{"compound": "near-interface oxygen vacancy in a-SiO2/a-InGaZnO4", "system": "1.5 Å into the amorphous SiO2 from interface 2, at a site bonded to 2 Si", "method": "HSE06", "remark": "one site in one model; shallow levels aren't counted; includes a wider rearrangement of the stack", "stable charge across the gap of amorphous InGaZnO4 [e]": 2}
{"compound": "near-interface oxygen vacancy in a-HfO2/a-InGaZnO4", "system": "1.9 Å into the amorphous HfO2 from interface 1", "method": "r2SCAN", "remark": "one site in one model; shallow levels aren't counted; includes a wider rearrangement of the stack; a lower structure may be missing", "stable charge across the gap of amorphous InGaZnO4 [e]": 2}